{"compound": "PtRh2Ru", "space_group": "I4/mmm", "method": "HISS+SOC", "DOS within ~0.2 eV of E_F [states/eV per atom]": 0.759, "mean Fermi speed [10⁵ m/s]": 5.412}